{"formula": "RuCu3Al5", "sg": "I-4m2", "case": "+2.4% uniaxial strain along [100], other dimensions held", "xc": "PBEsol", "density of states within about 0.2 eV of the Fermi energy [states/eV per atom]": 0.486, "total energy per atom referenced to zero strain [meV/atom]": 4.703, "axial stress under uniaxial loading (tensile positive) [GPa]": 4.167}
{"formula": "CuAu-I-type MnNi", "xc": "AM05", "calculated Eg [eV]": 0.00, "experiment": "MnNi (L1_0, P4/mmm): band gap 0 eV (a metal, no gap)"}
{"formula": "ordered FeSn₁.₂₅Si₀.₇₅", "sg": "C2, #5", "xc": "MACE-MPA-0 (machine-learned potential)", "cell volume per atom [A^3/atom]": 19.0}
{"formula": "FeZn₆Ga₆", "sg": "C2/m, #12", "xc": "r2SCAN", "density of states within about 0.4 eV of the Fermi energy [states/eV per atom]": 0.375, "spin polarization near the Fermi level [%]": -23.69, "largest local magnetic moment (spin contribution) [μB]": 1.956}
{"formula": "HfZr2Se6", "sg": "P-31c", "case": "+1% biaxial strain in the (0001) plane", "xc": "r2SCAN+D3(BJ)", "εzz (z normal to the (0001) plane) [%]": -0.461}
{"formula": "Ca4H6BrCl", "sg": "C2/m", "case": "-3% uniaxial strain along [010]", "xc": "HSE06", "cell volume per atom [A^3/atom]": 14.5}
{"formula": "HfSnSe4", "sg": "C2/m", "xc": "r2SCAN+D3(BJ)", "cell volume per atom [A^3/atom]": 26.2}
{"formula": "Ba₂GaNbO₆", "sg": "P4/mmm, #123", "xc": "PBEsol", "lowest Γ-point phonon frequency excluding acoustic modes (imaginary reported as negative) [cm^-1]": -59.13}